First-principles data

PBEsol gives Co₂InY₆ in #71 a shear modulus of 32 GPa and a Young's modulus of 83 GPa.

r2SCAN gives Ag₂GeHgS₂Te₂ in #5 a shear modulus of 14 GPa and a Young's modulus of 39 GPa.

r²SCAN+rVV10 predicts that GeTe₃Zr₃ in #160 has a shear modulus of 29 GPa and a Young's modulus of 74 GPa.

r²SCAN+U predicts that I₄MnSn in #12 has a shear modulus of 6 GPa and a Young's modulus of 15 GPa.

r2SCAN gives Fe₃₁PPd₃₂ in #139 a shear modulus of 69 GPa and a Young's modulus of 183 GPa.

r2SCAN predicts that ErPdSi in #59 has a shear modulus of 60 GPa and a Young's modulus of 154 GPa.

r2SCAN gives TiMo4 in I4/m a shear modulus of 93 GPa and a Young's modulus of 247 GPa.

r2SCAN predicts that Dy₂PtSi₃ in #69 has a shear modulus of 75 GPa and a Young's modulus of 187 GPa.

r2SCAN predicts that CuMnZr₄ in #124 has a shear modulus of 10 GPa and a Young's modulus of 30 GPa.

r²SCAN+rVV10 gives LiCoSn4 in I4/mcm a shear modulus of 50 GPa and a Young's modulus of 119 GPa.

r2SCAN gives FeO₄Sr₂ in #139 a shear modulus of 71 GPa and a Young's modulus of 178 GPa.

r²SCAN+rVV10 predicts that CdCu₂GeSe₃Te in #8 has a shear modulus of 24 GPa and a Young's modulus of 63 GPa.